Computed values

[PBEsol] V2Ti2O7 in C2/m: density of states within about 0.4 eV of the Fermi level = 0.474 states/eV per atom, spin polarisation near the Fermi level = 92.75 %, largest spin moment on one atom = 1.534 μB
[PBEsol] Ti4Ir3 in P63/m, hexagonal: density of states within about 0.4 eV of the Fermi level = 0.687 states/eV per atom, shear modulus (Hill average) = 71.71 GPa, Young's modulus (Hill average) = 191.9 GPa, elastic constant C11 = 280.1 GPa, elastic constant C12 = 127.4 GPa, elastic constant C13 = 158.5 GPa
[r²SCAN+SOC] Pt2CuGa in P4/mmm, tetragonal: density of states within about 0.4 eV of the Fermi level = 0.234 states/eV per atom
[r²SCAN+SOC] Zr5Te4 in I4/m, Au substituting for Zr (12-fold site), 1 in 15: density of states within about 0.4 eV of the Fermi level = 0.548 states/eV per atom
[MS-B86bl] Pd2SbTe3 in P-3, trigonal: density of states within about 0.4 eV of the Fermi level = 0.461 states/eV per atom
[HSE06] CaYRhPd in F-43m, cubic, neutral V_Ca, 32 atoms/cell: density of states within about 0.4 eV of the Fermi level = 0.378 states/eV per atom
[HSE06] Sc4SbTe4 in C2/m, monoclinic: density of states within about 0.4 eV of the Fermi level = 0.272 states/eV per atom
[PBEsol] YPt2Pd in P4/mmm, tetragonal, Ni_Pt, sublattice concentration 1/16: density of states within about 0.4 eV of the Fermi level = 0.715 states/eV per atom
[optB88-vdW] Ta4W2Mo3 in P-3m1: density of states within about 0.4 eV of the Fermi level = 0.595 states/eV per atom
[r²SCAN] Hf2NbC3 in P-3m1, neutral Nb-on-Hf antisite, 24-atom cell: density of states within about 0.4 eV of the Fermi level = 0.244 states/eV per atom
[HSE03] Hf2Nb3MoN6 in Amm2: density of states within about 0.4 eV of the Fermi level = 0.282 states/eV per atom
[HSE12s] Ba2CuGa7 in Cmm2, orthorhombic, Cd_Ga (site 2 of 5), sublattice concentration 1/21 (remark: doubtful): density of states within about 0.4 eV of the Fermi level = 0.314 states/eV per atom
[r²SCAN+rVV10] TaMoS4 in P-6m2, hexagonal, As_S (next to 3 Mo), sublattice concentration 1/16: density of states within about 0.4 eV of the Fermi level = 0.483 states/eV per atom
[r²SCAN+SOC] SrRh4P3 in P4/mmm, tetragonal, neutral V_Sr, 32 atoms/cell: density of states within about 0.4 eV of the Fermi level = 0.360 states/eV per atom
[PBEsol] corundum-type divanadium trioxide in R-3c, rhombohedral, N_O, sublattice concentration 1/24: density of states within about 0.4 eV of the Fermi level = 0.523 states/eV per atom, spin polarisation near the Fermi level = 31.90 %, net spin moment of the cell = 16.99 μB, largest spin moment on one atom = 0.935 μB
[WC] SnSeTe in Pnma: density of states within about 0.4 eV of the Fermi level = 0.282 states/eV per atom
[r²SCAN+SOC] ordered In1.5Al1.5NAs2 in P3m1, trigonal, S_As (site 3 of 4), sublattice concentration 1/12: density of states within about 0.4 eV of the Fermi level = 0.074 states/eV per atom
[MVS] ZrTa2MoS8 in Pmm2: density of states within about 0.4 eV of the Fermi level = 0.348 states/eV per atom, spin polarisation near the Fermi level = 16.88 %, largest spin moment on one atom = 0.386 μB
[OFR2] Ru5Ni3 in P-6m2, Ag substituting for Ru (site 2 of 3), 5% Ag: density of states within about 0.4 eV of the Fermi level = 1.260 states/eV per atom
[optB88-vdW] TiCoNi2Al4 in P4/mmm, tetragonal, Nb_Ti, sublattice concentration 1/4: density of states within about 0.4 eV of the Fermi level = 0.569 states/eV per atom
[HISS] Pt3TeS2Se3 in Cm, monoclinic, neutral S_Se (site 3 of 3), 27 atoms/cell: density of states within about 0.4 eV of the Fermi level = 0.050 states/eV per atom
[r²SCAN+SOC] NbMoAg2Al4 in Pmm2, orthorhombic, neutral V_Al (site 1 of 4), 32 atoms/cell: density of states within about 0.4 eV of the Fermi level = 0.713 states/eV per atom
[PBEsol] Co3Sn7 in Im-3m, cubic, Ga_Sn (7-fold site), sublattice concentration 1/28: density of states within about 0.4 eV of the Fermi level = 0.440 states/eV per atom
[HSE06] Ta2Mo3 in R-3m, rhombohedral, neutral Ta_Mo (next to 4 Mo and 4 Ta), 35 atoms/cell: density of states within about 0.4 eV of the Fermi level = 0.419 states/eV per atom